Computed values

27R-SiC [R3m], -1% uniaxial strain along [0001]; r2SCAN meta-GGA; static dielectric constant: 9.9; vs expt.: unstrained SiC (6H, P63mc): static permittivity 9.66
BaFe₂Se₄ [I4/m]; PBEsol+SOC (remark: not the ground state); magnetization M: 0.74 μB/atom